First-principles data

Task: estimate the optB88-vdW//r2SCAN+rVV10 result for the reaction O-[C5H13O2Si]* + HfCp2Me2 → O-Hf(C5H5)2Me* + [C5H13O2Si]Me (HfCp2Me2 = bis(cyclopentadienyl)dimethylhafnium) at a full inhibitor layer of trimethoxy(propyl)silane (bound by Si(nPr)(OMe)3 + H* → SiC5H13O2* + CH4O; 2.8 per nm²) on OH-terminated amorphous SiO2 (4.1 OH nm⁻²) (surface cell area 1.45 nm²) (remark: not checked against measurements; from a constrained structure, not a true saddle; one patch of a glass that a learned potential made; the slab has a lower form).
Answer: energy of the transition state with respect to the separated reactants 2.46 eV and barrier height measured from the adsorbed state 3.28 eV